Compound; Theory; Remark; Electron barrier [eV]; Hole barrier [eV]
Pm-3m YPt3(111) on P3121 Se(10-10); r2SCAN+rVV10 with HSE06 band edges; this method failed a lab check: a barrier's change between two metals on one substrate; 1.02; 0.55